We ran PBEsol on orthorhombic Li₂CoCl₄ [Cmmm] (+1.6% uniaxial strain along [100]) and found that its lowest Γ-point phonon frequency excluding acoustic modes (imaginary reported as negative) is 87.21 1/cm.

We ran PET-OMat-S (machine-learned potential) on monoclinic RuPtNi₂Ge₄ [Pm] and found that its lowest Γ-point phonon frequency excluding acoustic modes (imaginary reported as negative) is 87.71 1/cm.

When C11b NbSi₂ is calculated with PET-MAD-S 1.6 (machine-learned potential), the lowest Γ-point phonon frequency excluding acoustic modes (imaginary reported as negative) is 272.3 1/cm.

When a freestanding sheet of ZrSSe (+1% biaxial strain in its plane) is calculated with PBEsol, the lowest Γ-point phonon frequency excluding acoustic modes (imaginary reported as negative) is 114.9 1/cm.